First-principles data

We ran rev-vdW-DF2//r²SCAN+rVV10 on Si(nPr)Cl3 adsorbed on dried amorphous SiO2, with strained, exposed Si and 1.4 free OH per nm² (adsorbed as the whole molecule, 0.69 per square nanometre) (remark: the same calculation in r2SCAN+rVV10 missed its lab check; one small patch, and a learned potential made the glass; the surface is metastable, as it has a lower form; at best metastable, as a reacted form is lower in r2SCAN+rVV10) and found that its energy of adsorption, negative when adsorption is favorable is -0.70 eV.